Simulation summary

According to DFT-r2SCAN, Pd8Zn2P [P4/mmm] has a formation energy from the elements of -0.4 eV atom⁻¹.
At the DFT-PBE level, the (111) surface plane of Pt2Si (diplatinum silicide) [Fm-3m] shows a workfunction of 4.9 eV. When Pt2Si (I4/mmm) is measured, the work function is 5.6 eV (approximate mid-value of reported values).